Computed values

Formula; Space group; Case; Method; Result; measured
calcium hafnium nitride CaHfN₂; P4/nmm, #129; nonmagnetic calculation; DFT-r2SCAN; "mass density 6.52 g/cm3; cohesive energy Ec 6.12 eV atom⁻¹"; -
strontium phosphide SrP₂; P2₁/c, #14; -; DFT-r2SCAN; electronic dielectric permittivity εel (r2SCAN meta-GGA) 8.51; -
KTlF2; R-3m; -; DFT-r2SCAN; "min. optical phonon freq. 40 cm⁻¹; wavenumber span over which the real part of the dielectric function ε1 is negative, within 30 to 330 cm⁻¹ 113 cm⁻¹"; -
rhenium technetium boride ReTcB₄; P6̄m2, #187; -; time-dependent LDA; main peak position of the TDDFT energy-loss function 27.4 eV; -
yttrium aluminum germanide YAl₂Ge₂; P3̄m1, #164; -; DFT-PBEsol; "minimum eigenvalue of the electron-phonon resistivity tensor ρe-ph at 300 K 11.58 μΩ-cm; maximum-to-minimum directional resistivity ratio 8.31; Ziman resistivity ρe-ph at T = 77 K 2.60 μΩ-cm; temperature coefficient of the phonon-limited resistivity at 300 K 0.37 % per K; Drude scattering time τ at 300 K 13.3 fs; plasma frequency (PBEsol) 4.74 eV"; -
SrCu₂Ga intermetallic; R3̄m, #166; -; r²SCAN+rVV10; net magnetization 0.00 μB/atom; -
SbI3; C2/m; -; r²SCAN+rVV10; "mass density 5.03 g/cm3; cohesive energy Ec 2.14 eV atom⁻¹"; "SbI3 (R-3): cohesive energy 1.73 eV per atom (heats of formation); SbI3 (rhombohedral, R-3): density 4.92 g/cm³ (298 K)"
ThPt3B; P4mm; -; DFT-r2SCAN; "mass density 16.50 g/cm3; formation energy with respect to competing phases -28 meV/atom; cohesive energy Ec 6.83 eV atom⁻¹; Fermi-level density of states 0.51 per eV per atom"; -
H₂Si₂Te; Cmcm, #63; -; DFT-HSE06; theoretical Eg (direct) 0.95 eV; -
KF; Fm-3m; -; r²SCAN+rVV10; "mass density 2.62 g/cm3; formation energy with respect to competing phases -562 meV/atom; cohesive energy Ec 3.87 eV atom⁻¹"; density 2.49 g/cm³ (B1), cohesive energy 175.8 kcal/mol, or 3.812 eV per atom (experimental atomization energy per formula unit)
strontium tin chloride SrSn₂Cl₆; P6̄2m, #189; -; r²SCAN+rVV10; formation energy per atom -1.75 eV atom⁻¹; -
As₇Cu₃Ge₄; R3, #146; -; PBEsol, quasi-harmonic to first order; "direction-averaged linear CTE at 300 K from PBEsol 6.2 ppm/°C; average linear thermal expansion coefficient from 300 to 1000 K calculated with PBEsol 6.9 ppm/°C; PBEsol Grüneisen parameter γ at 300 K 0.75; αV BT (300 K, PBEsol) 1.37 MPa/K"; -
cesium lutetium oxide CsLuO₂; P6₃/mmc, #194; -; DFT-r2SCAN; static dielectric constant 16.8; -
lithium aluminum chloride Li₂AlCl₅; P2₁, #4; -; r²SCAN, of the electrons alone, at long wavelengths; "n_max − n_min 0.009; optical index n 1.569"; -
SbOBr (antimony oxybromide); Pnma, #62; -; r²SCAN+D4; formation energy per atom -1.10 eV atom⁻¹; -
Rb2NaH2(BH4); P3m1; -; r²SCAN+rVV10; formation energy per atom -0.32 eV atom⁻¹; -